DFT results

low-density amorphous structure of InGaZnO4 at 4.75 grams per cubic centimetre, Zn atom (bonded to 3 O at 1.89 to 1.96 Å), defect-free, quenched sample 2 | LAK on r2SCAN geometries (remark: such values missed their lab check; a learned potential made the glass) | ⁶⁷Zn quadrupole coupling C_Q (eQV_zz/h): 50.8 MHz
OH-terminated a-MoO3 (4.1 OH/nm²) as a model for molybdenum native oxide, reaction O-H* + MoO2Cl2 → O-MoO2Cl* + HCl at a full inhibitor layer of 3-hexyne (bound by hexyne + H* → C6H11*; 2.7 per nm²), less one molecule per cell,, 1.46 nm² cell | HSE06-D3(BJ)//r2SCAN+rVV10 (remark: not checked against measurements; one patch of a glass that a learned potential made) | overall energy change of reaction from isolated reactants to isolated products: 0.67 eV
a-Al2O3 with an OH site density of 7.2 sites/nm², Mo(CO)6 adsorbed on a full inhibitor layer of benzotriazole (bound by benzotriazole + OH* → C6H4N3* + H2O; 3.6 per nm²), 1.11 nm² cell | transition-state theory on rev-vdW-DF2//r2SCAN+rVV10 (remark: not checked against measurements; one patch of a glass that a learned potential made; the slab has a lower form; with estimated vibrations) | Arrhenius desorption activation energy of the intact molecule at 250 °C: 0.37 eV | log10 of the molecular desorption rate constant in s⁻¹ at 150 °C: 12.0 | log10 of the molecular desorption rate constant in s⁻¹ at 250 °C: 12.8
bare Ru(0001) surface, reaction SiMe2(nBu)(NMe2) → C8H20NSi* + H* (by C-H scission; SiMe2(nBu)(NMe2) = butyl(dimethylamino)dimethylsilane), 1.01 nm² cell | r2SCAN+rVV10 (remark: this method missed its lab check on barriers; crowded by its periodic images) | energy barrier with respect to the adsorbed state: 0.28 eV | E_TS relative to the separated reactants: -1.54 eV
wurtzite-structure Ga0.75Sc0.25N with 2.08% of its cation sites occupied by La, stress-free, one quasi-random Ga35Sc12LaN48 cell, single domain | LDA (remark: not checked against measurements) | elastic constant C11: 291 GPa | elastic constant C12: 144 GPa | elastic constant C13: 123 GPa | elastic constant C33: 259 GPa | elastic constant C44: 74 GPa
Ag(111) with 0.9 Br per nm² on its terrace, etch step *AgBr + *Br → AgBr2(g) (the Ag is an adatom, and takes Br from the terrace), 1.15 nm² cell | r2SCAN+rVV10 | QTAIM charge of the reacting Br atom in the transition state: -0.49 e
gaseous Al(tBu)3, name: tris(tert-butyl)aluminium | B2GP-PLYP-D3(BJ)//ωB97X-D3(BJ) (remark: not checked against measurements) | EA_ad: 0.33 eV | vertical electron detachment energy of the anion: 0.95 eV
an isolated pair of neutral Ca and Bi atoms, lowest electronic state found, classical scattering by the repulsive part of the potential, by centre-of-mass energy | scalar-relativistic ωB97M-V (remark: not checked against measurements) | momentum-transport cross section for collisions at 100 eV: 5.22 Å² | momentum-transport cross section for collisions at 300 eV: 3.12 Å² | momentum-transport cross section for collisions at 1000 eV: 1.64 Å² | momentum-transport cross section for collisions at 3000 eV: 0.849 Å²
the aqueous cleavage of the Sn-O bond of Sn(OH)3-OIn(OH)2(H2O) (a cluster model of an oxide of In, Ga, Zn or Sn, such as IGZO or ITO) by water, 3 further explicit waters, in pure water, hydrolysis | ωB97M-V/SMD//B3LYP-D4 (remark: this method missed its lab check; the change with temperature is unreliable; the metal has fewer neighbors than in many solids, so may react far more easily than its film; the metal may hold too few waters; ωB97M-V's barriers on metals are below measured ones; forms with a further bridge, which can be much lower, were left out) | activation free energy at 80 °C (largest rise from the reactants or any earlier minimum): 52.3 kJ mol⁻¹ | log₁₀(k_TST/s⁻¹) per bond (pure H₂O, 80 °C): 5.1 | activation free energy at 160 °C (largest rise from the reactants or any earlier minimum): 53.9 kJ mol⁻¹ | log₁₀(k_TST/s⁻¹) per bond (pure H₂O, 160 °C): 6.5
wurtzite-structure Al0.67Sc0.33N with 8.33% of its cation sites occupied by Ga, stress-free, one quasi-random Al28Sc16Ga4N48 cell, lowest unconstrained path found for polarization reversal in 48 formula units | PBEsol (remark: not checked against measurements) | ferroelectric switching barrier: 62.1 meV per formula unit
S-doped Σ13 (510)[001] symmetric tilt grain boundary in fcc Cu, one solute atom per 0.98 nm² | PBEsol (remark: only its sign in r2SCAN was checked against measurements) | ΔW_sep per solute atom (Rice-Wang), as-cleaved solute site, negative for embrittlement: -1.48 eV
electron-impact polar dissociation of B(NH3) gas to B⁻ + NH3⁺ | B2GP-PLYP-D3(BJ)//ωB97X-D3(BJ) (remark: not checked against measurements; the neutral has a lower form) | 0 K thermochemical limit for the reaction: 10.34 eV
CHCH(C)O on the (211) surface of iridium | rev-vdW-DF2 (remark: this method missed its lab check) | ΔE_form with CH4, H2O and H2 gases as the energy reference: 3.49 eV
bare Mo(110) versus amorphous Si3N4 with 4.3 NH2 and 4.3 NH per nm², initial uptake of tricarbonyl(cycloheptatriene)molybdenum after the inhibitor ethanol (100 Pa; a full layer wherever it stays), precursor at 10 Pa | transition-state theory on rev-vdW-DF2//r2SCAN+rVV10 (no better than guessing on published processes) (remark: this method missed its lab check on sticking probabilities; first steps on ideal surfaces, not a film's selectivity; one patch of a glass that a learned potential made; the slab has a lower form; this approach missed its lab check on selectivity; uptake on Mo(110) is rough; uptake on Si3N4 is rough) | log10 of the Mo(110)/Si3N4 uptake rate ratio at 150 °C: -10.9 | log10 of the Mo(110)/Si3N4 uptake rate ratio at 250 °C: -9.2 | log10 of the Mo(110)/Si3N4 uptake rate ratio at 350 °C: -8.1
a-Al2O3/a-In3GaZn2O8 interface with a nearby oxygen vacancy, 2.6 Å into the amorphous In3GaZn2O8 from interface 1, at a site bonded to 3 In + 1 Zn | r2SCAN (remark: one site in one model; shallow levels aren't counted; the defect moves or rebonds away from this site; a lower structure may be missing) | stable charge state q for any E_F in the a-In3GaZn2O8 gap: 2 e
polar orthorhombic (Pca21) ZrO2 with Sc on 6.25% of the cation sites and compensating vacancies on 1.56% of the O sites, (111) film at +2% biaxial strain, one quasi-random Zr30Sc2O63 cell, uniform polarization reversal with oxygen crossing the cation planes, through Pbcm | r2SCAN+rVV10 | transition-state cell volume normalised by the number of cation sites: 34.15 Å3 | computed energy gap (at the transition state): 3.72 eV
amorphous mixed oxide of indium, gallium and zinc in the atomic proportions 5:1:3, O atom (bonded to 2 In and 1 Ga at 1.83 to 2.21 Å), defect-free, quenched sample 3 | LAK on r2SCAN geometries (remark: such values missed their lab check; a learned potential made the glass) | ¹⁷O quadrupolar coupling constant C_Q: 2.41 MHz
cubic vanadium [Im-3m, No. 229], migration of the hydrogen interstitial, at the highest saddle for diffusion in three dimensions, H next to 5 V | r2SCAN (remark: run without spin, though r2SCAN would give the crystal moments; rough, from a coarse k-mesh) | V_rel: 2.6 Å3
bare Pt(111), inhibitor layer of pyridine (bound by pyridine → C5H4N* + ½ H2), 1.67 nm² cell | RPBE//r2SCAN+rVV10 (remark: r2SCAN+rVV10 missed its lab check on layers' densities and losses) | stepwise reaction energy per added molecule for a coverage increase from 0 to 0.6 molecules/nm²: -0.37 eV | stepwise reaction energy per added molecule for a coverage increase from 0.6 to 1.2 molecules/nm²: -0.18 eV | stepwise reaction energy per added molecule for a coverage increase from 1.2 to 1.8 molecules/nm²: -0.06 eV | stepwise reaction energy per added molecule for a coverage increase from 1.8 to 2.4 molecules/nm²: 0.17 eV | stepwise reaction energy per added molecule for a coverage increase from 2.4 to 3 molecules/nm²: 0.35 eV | stepwise reaction energy per added molecule for a coverage increase from 3 to 3.6 molecules/nm²: 0.63 eV
gas-phase reaction TeH(OEt) → TeH2 + MeCHO | CCSD(T)//PBE0-D3(BJ) (remark: not checked against measurements) | ΔH(298 K) of reaction: 0.0 kJ mol⁻¹
Pbcn ZrO2 (011) slab in vacuum (8 cation layers), indexed on a 5.0 × 5.6 × 5.2 Å cell, with 2 H2O taken up on each face per 38 Å² cell | one-shot HSE06 on r2SCAN+rVV10 orbitals and geometries (remark: this method missed its lab check; the Pbcn crystal isn't quite a minimum; it may have no barrier to the lower form; sensitive to the arrangement of H; only metastable; the k-mesh can miss a band edge) | ionisation energy from the bulk band edge (mean of both faces): 7.97 eV
clean TiN (100) facet, reaction MoOCl4 → MoOCl3* + Cl*, 1.16 nm² cell, gas at 10 Pa | transition-state theory on optB88-vdW//r2SCAN+rVV10 (remark: r2SCAN+rVV10 missed its lab check on sticking probabilities; other bonds change too; the adsorbed molecule has a nearly broken bond; the product can fall back, so it assumes a further step that takes 1 s) | base-10 logarithm of the per-site net rate in s⁻¹ at 150 °C, assuming no competing reactions: 3.8 | base-10 logarithm of the per-site net rate in s⁻¹ at 250 °C, assuming no competing reactions: 3.2 | base-10 logarithm of the per-site net rate in s⁻¹ at 350 °C, assuming no competing reactions: 2.7 | base-10 logarithm of the per-site net rate in s⁻¹ at 450 °C, assuming no competing reactions: 2.4
gas-phase diatomic YCl dissociating to Y + Cl | B2GP-PLYP-D3(BJ)//ωB97X-D3(BJ) (remark: not checked against measurements; an atom's spin-orbit lowering may be too small) | BDE at 0 K: 5.30 eV
r-TiO2 (rutile phase), (100) film strained 25% of the way to the lattice of MoO2, space group C2 | PBEsol (remark: not checked against measurements; its symmetry isn't settled) | deformation energy vs. the unstressed lattice: 8.8 meV per formula unit | average in-plane stress (tensile positive): -2.0 GPa | ε_in-plane imposed through the basal lattice constant (tensile strain positive): 1.37 % | film in-plane strain set through cell parameter c (positive in tension): -1.41 %
gas-phase oxidative addition MoCp2 + HI → MoHCp2I | ωB97X-D3(BJ) | distance in the product between the formerly bonded I and H atoms: 2.91 angstrom | Mayer bond order of the broken I-H bond in the product: 0.00 | distance between the newly bonded Mo and I atoms in the product: 2.78 angstrom | Mo–I Mayer bond order in the product (new bond): 0.86 | distance between the newly bonded Mo and H atoms in the product: 1.65 angstrom | Mo–H Mayer bond order in the product (new bond): 0.83
gaseous Bi(NMe2)3, name: tris(dimethylamido)bismuth | ωB97X-D3(BJ) | Bi Hirshfeld charge: 0.54 e | q_Hirshfeld per NMe2 ligand: -0.17 e
pair of bare Mo(110) and, as its reference, amorphous SiO2 with 4.1 OH/nm², initial uptake of MoOF4 after the inhibitor acetylacetone (enol) (100 Pa; a layer with a one-molecule gap in each cell wherever it stays), precursor at 10 Pa | transition-state theory on optB88-vdW//r2SCAN+rVV10 (no better than guessing on published processes) (remark: r2SCAN+rVV10 missed its lab check on sticking probabilities; first steps on ideal surfaces, not a film's selectivity; one patch of a glass that a learned potential made; the slab has a lower form; this approach missed its lab check on selectivity; uptake on Mo(110) may be too high) | log10 of the Mo(110)/SiO2 uptake rate ratio at 250 °C: 0.1 | log10 of the Mo(110)/SiO2 uptake rate ratio at 400 °C: 0.8
reaction of [MoF3(OH)(H2O)2] with HF in water to give [MoF4(H2O)2] and H2O | PBE0-D3(BJ)/SMD//B3LYP-D4 with 12 explicit outer waters (remark: not checked against measurements, and ωB97M-V/SMD's mean absolute error on binding constants is 1.8 log units) | log_10 K (25 °C): 2.8
tausonite (STO), Co_Ti, with the pure elements as reservoirs | HSE06 (remark: a hybrid suits this metal reservoir poorly; not checked against measurements) | formation energy with the Fermi level at midgap: 6.76 eV | q minimizing the formation energy E_f(q) at E_F = E_g/2 above the VBM: -2 e | formation energy at the VBM for charge state +3: 6.47 eV | formation energy at the VBM for charge state +2: 6.91 eV | formation energy at the VBM for charge state +1: 7.36 eV | formation energy at the VBM for charge state 0: 7.84 eV
SiBr3N(CH3)2(ads) → SiBr2N(CH3)2(ads) + Br(ads) on Si-terminated NbSi2(10-12) | r2SCAN+rVV10//rev-vdW-DF2 (remark: the same calculation in rev-vdW-DF2 missed its lab check) | activation energy from the adsorbed reactant: 0.45 eV | transition-state energy referenced to the vapour-phase reactant: -0.35 eV
bismuth interstitial in amorphous Si3N4, charge +3, Fermi level at mid-gap, mean over cells' lowest sites | r2SCAN (remark: not checked against measurements; a learned potential made the glass; the guest binds to a flaw of the glass in some cells) | formation energy in the Bi-rich limit (bulk Bi reference): 5.07 eV | solution energy relative to an isolated Bi atom: 2.79 eV
electron-impact polar dissociation of V(OH) gas to OH⁻ + V⁺ | CCSD(T)//ωB97X-D3(BJ) (remark: not checked against measurements) | 0 K thermochemical limit for the reaction: 9.44 eV